[PBEsol] Ni4HfSrSi4 [C2/m], (010) in-plane biaxial strain of +3%: near-Fermi-level density of states (DOS, window half-width ≈ 0.2 eV) = 0.680 states/eV per atom, strain energy E_s = 18.97 meV atom⁻¹, average in-plane normal stress (+ tensile, − compressive) = 6.645 GPa
[PBE] CrMnP2 [P-3m1], lattice parameters set to MnVP2 values: near-Fermi-level density of states (DOS, window half-width ≈ 0.2 eV) = 0.680 states/eV per atom, Fermi-surface average of v_F = 2.641 10⁵ m/s, degree of spin polarisation around E_F = -3.02 %, largest on-site spin moment = 1.820 Bohr magnetons
[PBEsol] antiperovskite SnCo3C: near-Fermi-level density of states (DOS, window half-width ≈ 0.2 eV) = 0.827 states/eV per atom, degree of spin polarisation around E_F = -4.37 %, largest on-site spin moment = 0.476 Bohr magnetons
[r2SCAN] rock-salt TaC [Fm-3m]: near-Fermi-level density of states (DOS, window half-width ≈ 0.2 eV) = 0.302 states/eV per atom, Fermi-surface average of v_F = 10.00 10⁵ m/s
[vdW-DF] Co3GeSi2 [Cmmm]: near-Fermi-level density of states (DOS, window half-width ≈ 0.2 eV) = 0.836 states/eV per atom, degree of spin polarisation around E_F = -49.30 %, largest on-site spin moment = 0.529 Bohr magnetons
[PBE+D3(BJ)] TaReS2Se2 [P-6m2]: near-Fermi-level density of states (DOS, window half-width ≈ 0.2 eV) = 0.682 states/eV per atom, degree of spin polarisation around E_F = 20.83 %, largest on-site spin moment = 0.320 Bohr magnetons
[PBE+D3(BJ)] WTaS2Se2 [P3m1], (0001) in-plane biaxial strain of -3%: near-Fermi-level density of states (DOS, window half-width ≈ 0.2 eV) = 0.456 states/eV per atom, strain energy E_s = 29.25 meV atom⁻¹, average in-plane normal stress (+ tensile, − compressive) = -8.295 GPa
[PBE] Nb3CN2 [P-3m1]: near-Fermi-level density of states (DOS, window half-width ≈ 0.2 eV) = 0.433 states/eV per atom
[RPBE] AgNi [R-3m] (remark: doubtful): near-Fermi-level density of states (DOS, window half-width ≈ 0.2 eV) = 0.967 states/eV per atom, degree of spin polarisation around E_F = -45.81 %
[PBE+D3(BJ)] NbScSe4 [P-6m2]: near-Fermi-level density of states (DOS, window half-width ≈ 0.2 eV) = 1.041 states/eV per atom, second-order elastic constant C11 = 67.71 GPa, second-order elastic constant C12 = 77.75 GPa, second-order elastic constant C13 = 21.88 GPa, second-order elastic constant C33 = 48.64 GPa, second-order elastic constant C44 = 4.78 GPa
[PBEsol] Sb2V2P3Cl3 [Pmm2], at 2 GPa: near-Fermi-level density of states (DOS, window half-width ≈ 0.2 eV) = 0.734 states/eV per atom, degree of spin polarisation around E_F = 23.28 %, largest on-site spin moment = 1.515 Bohr magnetons
[PBEsol] VInO3 [R3c], -2.4% uniaxial strain parallel to [0001]: near-Fermi-level density of states (DOS, window half-width ≈ 0.2 eV) = 0.589 states/eV per atom, degree of spin polarisation around E_F = 95.53 %, largest on-site spin moment = 1.434 Bohr magnetons, strain energy E_s = 2.080 meV atom⁻¹, uniaxial stress (tension positive) = -2.435 GPa